When GaCuHf in No. 71 is calculated with r²SCAN, the V/N is 16 A^3/atom.
When ZrSSe in No. 12 is calculated with rVV10, the V/N is 25 A^3/atom.
When Zn3MgSe2Te2 in No. 156 (at 4 GPa) is calculated with PBEsol+U+D3(BJ)+SOC, the V/N is 24 A^3/atom.
We ran PBEsol on In3AlZn2Zr6 in No. 107 and found that its V/N is 20 A^3/atom.